Simulation summary

Formula, Symmetry, Case, Functional, Remark, Result
MgZnSe2, P-4m2, "interstitial Au, an ordered alloy", r²SCAN+rVV10, -, Bader charge of the Au atom (defect charge +1) -0.13 e; Bader charge of the Au atom (defect charge -1) -1.09 e
ordered In0.5Al0.5P, P-4m2, Au_In, r2SCAN, this charge state isn't settled, Bader charge of the Au atom (defect charge 0) -0.12 e
GaSb, -, Au_Ga, r²SCAN+rVV10, this charge state isn't settled, Bader charge of the Au atom (defect charge 0) -0.63 e